crystal, space group, case, functional, remark, result
C1 Mo1 O2 Ta2, Pm, in the Ta₂MoCN₂ lattice, HISS, -, electronic density of states near the Fermi level (within about 0.2 eV) 0.393 states/eV per atom
Ge1 Ru1, R3̄m, -, AM05, -, electronic density of states near the Fermi level (within about 0.2 eV) 1.161 states/eV per atom; mean Fermi speed 2.831 10⁵ m/s
Hf1 N4 Nb1 Ti2, I4/mmm, -, N12, -, electronic density of states near the Fermi level (within about 0.2 eV) 0.449 states/eV per atom
ZrAl3-type Pd3In, I4/mmm, +2% biaxial strain in the (100) plane, DFT-PBEsol, "doubtful: the average over energy may be far from the value at the Fermi level itself, and can even change the other way", electronic density of states near the Fermi level (within about 0.2 eV) 0.483 states/eV per atom